## amorphous Ga-Zn oxide (Ga:Zn = 1:5), O vacancy holding one H (charge 0; as H on metal; the missing O was bonded to 1 Ga and 3 Zn; nearest metals Ga at 1.6 Å, Zn at 2.0 Å, Zn at 2.1 Å, Zn at 2.8 Å and Ga at 3.2 Å)
HSE06 results
remark: not checked against measurements; a learned potential made the glass
energy measured from the midpoint of the two neighbouring charge states' energies (never thermodynamically stable if positive): 0.84 eV